methylated amorphous SiO2 (a model of SiOCH), with 2.8 Si-CH3 and 1.4 OH per nm², tricarbonyl(trimethylenemethane)ruthenium adsorbed on a full inhibitor layer of HCOOH (bound by HCOOH + OH* → CHO2* + H2O; 1.4 per nm²), 1.45 nm² cell
functional: r2SCAN+rVV10
remark: not checked against measurements; one patch of a glass that a learned potential made; the slab may have a lower form
adsorption energy of the intact molecule, negative when bound: -0.52 eV

clean (110) facet of W, trimethylaluminium adsorbed on a full inhibitor layer of bis(dimethylamino)dimethylsilane (bound by SiMe2(NMe2)2 → SiC4H12N* + C2H6N*; 1.3 per nm²), less one molecule per cell,, A = 1.48 nm² per cell
functional: rev-vdW-DF2//r2SCAN+rVV10
remark: not checked against measurements
adsorption energy of the intact molecule, negative when bound: -1.89 eV